First-principles data

Compound & Space group & Case & Method & Remark & Result \\
\hline
amorphous In-Zn oxide (In:Zn = 5:1) & - & O atom (bonded to 3 In; 2.69 Å from the defect) at interstitial H (charge +1; as a hydroxyl; nearest metals In at 2.6 Å, In at 2.7 Å, In at 2.8 Å, In at 2.9 Å and In at 3.1 Å) & LAK on r2SCAN geometries & such values missed their lab check; a learned potential made the glass & C_Q(¹⁷O) 4.59 MHz \\
bixbyite Dy$_{2}$O$_{3}$ & - & substitutional bromine impurity at the oxygen site, with the pure elements as reservoirs & DFT-HSE06 & a lower state may be missing; the guest's 4f shell is frozen; not checked against measurements & defect formation enthalpy with the Fermi energy at midgap 4.19 eV; q minimizing the formation energy E$_{f}$(q) at E$_{F}$ = E$_{g}$/2 above the VBM 1 e; formation energy in the +1 charge state with the Fermi level at the valence band maximum 1.46 eV; formation energy in the 0 charge state with the Fermi level at the valence band maximum 6.19 eV; formation energy in the -1 charge state with the Fermi level at the valence band maximum 11.59 eV \\
adsorbed Sn 6-mer on O-modified W(110) (2×1 adlayer, θ = 1/2, threefold-coordinated sites) & - & lowest flat-lying form & r2SCAN+rVV10 & the flat form isn't level & shortest intracluster Sn–Sn distance 2.93 Å; d$_{min}$(O_surf) 2.14 Å; total Bader charge of the cluster 1.46 e; total Hirshfeld spin moment of the cluster 0.0 Bohr magnetons; cluster/support interaction energy with the isolated cluster kept at its adsorbed geometry (positive for attraction) 10.57 eV \\
indium aluminum phosphide (InAl$_{3}$P$_{4}$) & No. 215 & substitutional copper impurity at the aluminum site, an ordered alloy, in the growth that favours it most, with chemical potentials relative to the elements of -0.08 eV for Cu and -1.28 eV for Al & r2SCAN with HSE06 band edges & not checked against measurements & formation energy in the 0 charge state with the Fermi level at the valence band maximum 1.85 eV; formation energy in the -2 charge state with the Fermi level at the valence band maximum 4.01 eV \\
rhombohedral AlLaO$_{3}$ & - & substitutional molybdenum impurity at the aluminum site, with the pure elements as reservoirs & rev-vdW-DF2 with HSE06 band edges & not checked against measurements & defect formation enthalpy with the Fermi energy at midgap 4.23 eV; q minimizing the formation energy E$_{f}$(q) at E$_{F}$ = E$_{g}$/2 above the VBM 2 e \\
amorphous In-Ga-Zn-O (In:Ga:Zn = 3:2:1) & - & O atom (neighbours Ga at 1.85 Å (which has 4 O), In at 2.16 Å (6 O), Ga at 2.19 Å (5 O), In at 2.42 Å (6 O)), defect-free, quenched sample 6, 1 eV broadening, energy scale calibrated to ZnO's measured peak & LAK with a full core hole on r2SCAN geometries & not checked against measurements; a learned potential made the glass & O K-edge absorption cross section at the 1st of 2 peaks 1.15 Mb; σ$_{abs}$ at O K-edge peak 2 of 2 0.71 Mb \\
hexagonal La$_{2}$O$_{3}$ & No. 164 & substitutional zirconium impurity at the lanthanum site, charge 0, spin 1/2, about Cs symmetry, nucleus: La with 7 O at 2.37 to 2.95 Å, 3.57 Å from the atom with the most spin, mean of 2 alike & DFT-HSE06 & this charge is never the stable one & Voronoi spin population of the atom 0.065 electrons; N$_{p}$↑ − N$_{p}$↓ in the atom's PAW sphere 0.002 electrons; d-orbital spin population in the atom's PAW sphere 0.028 electrons; f-orbital spin population in the atom's PAW sphere 0.009 electrons \\
amorphous In-Ga oxide (In:Ga = 2:1) & - & In atom (with a share of the trapped electrons; neighbours O at 2.13, 2.19 and 2.40 Å; nearest metal In at 3.12 Å; 4.07 Å from the defect) at an O vacancy holding one H (charge -1; as H on metal; the missing O was bonded to 4 In; nearest metals In at 2.0 Å, In at 2.2 Å, In at 2.4 Å, In at 2.6 Å and Ga at 3.4 Å) & HSE06 ΔSCF on r2SCAN geometries & not checked against measurements; a learned potential made the glass; it may ionize in a larger cell; metals trap two of the electrons, and in HSE06 such forms are almost never as stable as charge +1; includes a lasting rearrangement of the glass; without the cell's charged background, about 0.2 eV higher per unit of positive charge & In 3d BE shift vs. mean In BE of the defect-free film -0.75 eV \\
Σ3 (111)[1-10] symmetric tilt grain boundary of CsCl-structured RuAl with substitutional Ni on Al sites & - & 1.62 solute atoms per nm² & LDA + Landauer transport & the same calculation in r2SCAN missed its lab check on pure metals' clean boundaries; may not be converged; its magnetic state is unsure & spin-up RA product 3.49 fΩ m²; spin-resolved specific resistance (spin down) 3.49 fΩ m² \\
bilayer of BiTeBr (Te-Bi-Br from the bottom) on BiTeBr (Br-Bi-Te from the bottom) in AcB BcA stacking & - & sites lettered from the bottom, anions in capitals & r2SCAN+rVV10 & not checked against measurements & energy relative to AcB CaB stacking 101.68 meV per unit cell; vdW gap d$_{vdW}$ (atomic plane to atomic plane) 4.117 Å \\
vanadium silicide (VSi$_{2}$) & No. 180 & diffusion of interstitial fluorine, in the fastest direction, along [001] & r2SCAN + harmonic transition-state theory & not checked against measurements; most of the impurity would be trapped at vacancies, so a measured diffusivity would be lower; reaching this path from the most stable site may cost more & log10 diffusivity (m²/s, T = 100 °C) -13.8; log10 diffusivity (m²/s, T = 400 °C) -10.4; log10 diffusivity (m²/s, T = 800 °C) -8.9; diffusion activation energy Q (from the slope of the Arrhenius plot at 400 °C) 0.55 eV; base-10 logarithm of the Arrhenius prefactor for diffusion in m²/s at 400 °C -6.3 \\
amorphous In-Ga-Zn oxide (In:Ga:Zn = 1:3:6) & - & O atom (bonded to 3 Zn; 3.86 Å from the defect) at interstitial H (charge +1; as a hydroxyl; nearest metals Zn at 2.5 Å, Zn at 2.5 Å, Zn at 2.6 Å, Ga at 3.1 Å and In at 3.6 Å) & LAK on r2SCAN geometries & such values missed their lab check; a learned potential made the glass; includes a lasting rearrangement of the glass & C_Q(¹⁷O) 3.88 MHz \\